We ran r²SCAN+rVV10 on cubic Co2FeAl(100) on hexagonal WC(10-10) and found that its work of separation is 6.00 J m-2, its closest atomic contact across the interface is 2.00 Å and its contact potential is -1.29 eV. We ran r²SCAN+rVV10 on cubic ZrO2(110) on orthorhombic BiVO4(010) and found that its work of separation is 1.21 J m-2, its closest atomic contact across the interface is 2.10 Å and its interfacial dipole is -0.602 eV.